{"compound": "SrCuAgGeS3Se", "space_group": "P1", "system": "at 4 GPa", "method": "r2SCAN", "remark": "without LO-TO splitting", "highest optical phonon frequency at Γ [cm^-1]": 412}
{"compound": "GeSi5", "space_group": "I-4m2", "system": "uniaxial strain ∥ [110]: -2%", "method": "Tersoff (force field)", "E(ε) − E(0) [meV per atom]": 2.469, "uniaxial stress (tension positive) [GPa]": -1.900}